interstitial H in loosely packed, low-density amorphous InGaZnO<sub>4</sub> (5.53 g/cm³), 168-atom model no. 4
functional: HSE06 (relaxed in HSE06)
remark: a learned potential made the glass; not checked against measurements; the RPA puts such levels lower in energy; corrected for the glass's own relaxation
transition level below conduction band (+1/-1, between each charge's most stable site, counting only the hydride at -1): -0.69 eV
transition level below conduction band (+1/-1, between each charge's most stable site): -0.16 eV

hydrogen interstitial (H_i) in amorphous In-Zn oxide with In:Zn = 1:5, sample average
functional: HSE06 (relaxed in HSE06)
remark: a learned potential made the glass; not checked against measurements; the RPA puts such levels lower in energy; some of its traps are shallow in r2SCAN, and may ionise in a larger cell
transition level below conduction band (+1/-1, between each charge's most stable site): -0.75 eV